We ran PBE+D3(BJ) on YI3 in P-31m and found that its lowest ω_opt(Γ) (< 0 if imaginary) is 42.66 cm⁻¹, its mean electronic dielectric constant ε_∞ is 4.569, its directionally averaged long-wavelength refractive index is 2.138 and its double refraction (n_e − n_o) is -0.128.
We ran PBEsol on a two-dimensional (2D) nanosheet of SiV2MoO10 (uniaxially strained in-plane by +0.75%, normal to a shortest lattice vector) and found that its E_vac − E_CBM is 6.33 eV.
We ran PBEsol on In6Se7 in P2_1/m (+1.6% isotropic strain within the (001) plane) and found that its strain-induced change in total energy is 2.863 meV atom⁻¹ and its mean in-plane stress (negative in compression) is 1.122 GPa.
We ran MACE-MPA-0 (machine-learned potential) on AuAgCd2 in Fm-3m (remark: without LO-TO splitting) and found that its highest phonon wavenumber at q = 0 (without LO–TO splitting) is 117 cm⁻¹.
We ran r²SCAN on HgBr in I4/mmm (ε_[100] = +1.6%, uniaxial) and found that its reciprocal of the direction-averaged inverse hole effective mass is 0.719 m0.
In experiments on Co2SiO4 (olivine, Pnma), the formation enthalpy is -1412 kJ/mol (298.15 K). When spinel Co2SiO4 is calculated with PBEsol, the ΔH_f is -1.54 eV per atom.
Measurements on Zn (P63/mmc) find a plasma energy of 10.01 eV and a plasma energy of 10 eV. When hcp Zn in P63/mmc is calculated with PBE, the near-Fermi-level density of states (DOS, window half-width ≈ 0.2 eV) is 0.180 states/eV per atom, the mean Fermi velocity ⟨v_F⟩ is 14.39 10⁵ m/s, the intraband plasma frequency ω_p (isotropic average) is 9.268 eV, the intraband plasma energy for polarisation parallel to the basal plane is 8.340 eV, the ω_p ∥ c is 10.89 eV and the bulk resistivity × MFP, directional mean is 9.401 10⁻¹⁶ Ω m².
We ran GFN1-xTB (tight binding) on alpha-Si3N4 (+2.4% biaxial strain in (0001), no Poisson relaxation) and found that its strain-induced change in total energy is 17.10 meV atom⁻¹ and its mean in-plane stress (negative in compression) is 9.654 GPa.